{"formula": "orthorhombic CsCNS", "sg": "Pnma", "case": "antimony-on-sulfur substitution, with 12.5% antimony", "xc": "DFT-PBE", "calculated widest gap near the Fermi level [eV]": 2.624, "calculated gap between filled and empty levels [eV]": 0.263}
{"formula": "hexagonal molybdenum monocarbide (MoC)", "sg": "P6₃/mmc", "case": "(101̄0) slab, 5.0 Å thin film", "xc": "DFT-PBE", "surface energy [J/m2]": 2.35}
{"formula": "orthorhombic W₃MoSi₈", "sg": "Pmmm", "xc": "DFT-PBE", "density of states within about 0.4 eV of the Fermi level [states/eV per atom]": 0.140}
{"formula": "trigonal Al₂NP", "sg": "P3m1", "xc": "DFT-PBE", "remark": "doubtful", "elastic constant C44 [GPa]": 52.10, "Poisson's ratio (Hill average)": 0.280, "Vickers hardness (empirical estimate) [GPa]": 8.692, "longitudinal speed of sound in a polycrystal [km/s]": 8.357, "transverse speed of sound in a polycrystal [km/s]": 4.623, "elastic Debye temperature [K]": 618.4}